formula & symmetry & case & theory & E_vac − E_VBM [eV] \\
\hline
AuBr4Tl & C2/m & 2D sheet, thickness of 3 layers & DFT-LDA & 6.5 \\
BiLaPt (11-20) surface & P63mc & film 4.7 angstroms in thickness & DFT (PBEsol) & 3.9 \\